1. bare NiAl(110) surface, surface Ni atom (bonded to 6 Al and 4 Ni, and to Cl of the adsorbate; 0.2 Å below the adsorbate-free surface's top heavy atom; one of 2 alike) beside reacted SiHCl3 (split into Cl2HSi (on Ni) and Cl (on Al and Ni)), coverage 1.08 per nm²: r²SCAN on r²SCAN+rVV10 geometries (remark: other products may be lower) Bader charge of Ni (ground state) -1.41 e, Bader charge of Ni (with the core hole, counting its charge) -0.63 e
2. Ta4N3 (I4/mmm), interstitial Ni atom, an ordered alloy: r2SCAN Bader charge of Ni -1.40 e, magnetic moment of Ni 0.0 μB, relaxation volume 10.6 Å³, shortest Ni-Ta distance 2.25 Å
3. pristine (010) facet of Pnma NiSi (smallest lattice constant b), surface Ni atom (bonded to 4 Si, and to 2 Si of the adsorbate; 0.2 Å above the adsorbate-free surface's top heavy atom) beside reacted Si2H6 (split into H4Si2 (on Ni) and 2 × H (on Si)), coverage 0.89 per nm²: r²SCAN on r²SCAN+rVV10 geometries (remark: the thin slab distorts; the surface is metastable, as it has a lower form; other products may be lower) Bader charge of Ni (ground state) -0.64 e, Bader charge of Ni (with the core hole, counting its charge) -0.21 e
4. Ni single atom + V_Se(top) in free-standing 1H-MoSe2 monolayer, where it lands from above: r²SCAN+rVV10 Bader charge of Ni -0.07 e, Hirshfeld moment of Ni 0.00 μB, net spin moment 0 μB, shortest Ni-Mo distance 2.48 Å
5. zirconium diboride (P6/mmm), Ni dopant on a B site: r2SCAN Bader charge of Ni -0.97 e, magnetic moment of Ni 0.0 μB, relaxation volume 8.6 Å³, shortest Ni-B distance 1.95 Å
6. ruthenium (P63/mmc), Ni on Ru's site at the I1 stacking fault on (0001): r2SCAN Bader charge of Ni (on the site nearest the fault plane) 0.02 e, distance from Ni to its nearest atom (on the site nearest the fault plane) 2.649 Å, Bader charge of Ni (far from the fault) 0.02 e, distance from Ni to its nearest atom (far from the fault) 2.626 Å, relaxation volume (far from the fault) -2.4 Å³
7. Ni adatom on porous free-standing graphene lacking one six-atom ring, the 6 dangling-bond edge atoms each capped by one F, where it lands: r²SCAN+rVV10 Bader charge of Ni 0.48 e, Hirshfeld moment of Ni 0.00 μB, net spin moment 0 μB, shortest Ni-C distance 1.81 Å
8. gaseous tetrakis(trifluorophosphine)nickel (Ni(PF3)4), Ni atom (bonded to 4 P), isolated molecule: r²SCAN on r²SCAN+rVV10 geometries Bader charge of Ni (ground state) -0.13 e, Bader charge of Ni (with the core hole, counting its charge) 0.13 e